Simulation summary

At the RPBE//r2SCAN+rVV10 level, the reaction CH3* → CH2* + H* (decomposition of an adsorbed fragment; the group's H moves to a surface Ge atom that is three or more bonds from its site) at the two atoms of one dimer (Ge-CH3 and Ge-H) on (001)-(2×1) surface of Ge, clean away from the reaction site (slab model with a 2.56 nm² lateral cell) (remark: not checked against measurements; other bonds change too) shows an energy of reaction of 1.12 eV. According to LDA, perovskite BaZrO₃ with 2 Bi substituting for Ba and 1 Ba vacancy per 8 formula units (zero-stress geometry in P4mm, lowest-energy atomic arrangement found, axes chosen so that a_pc ≤ b_pc ≤ c_pc) (remark: not checked against measurements) has a lattice constant a of 4.129 angstrom, a lattice parameter b of 4.129 angstrom, a unit cell parameter c of 4.150 angstrom, a formula unit volume V_fu of 70.75 Å³ and an average cation–anion–cation bond angle between linked octahedra of 166.0 °.